1. wurtzite AlN with Be on 18.8% of the cation sites and compensating vacancies on 6.25% of the N sites, stress-free, one quasi-random Al39Be9N45 cell: DFT-PBEsol (remark: not checked against measurements) lattice constant a 3.094 Å, c-axis lattice constant 4.915 Å